DFT results

| formula | system | method | remark | ¹³⁹La Fermi contact hyperfine coupling [MHz] | b(¹³⁹La) (A∥ = a_iso + 2b) [MHz] |
|---|---|---|---|---|---|
| A-type La2O3 | Ge–F defect pair (Ge_La–F_O), charge -1, spin 1/2, on the O site with 4 La at a mean 2.39 Å, about C1 symmetry, nucleus: La with 7 O at 2.34 to 3.10 Å, 3.72 Å from the atom with the most spin | HSE06 | this charge is never the stable one; the isotropic part lacks core polarization | 9.76 | 3.12 |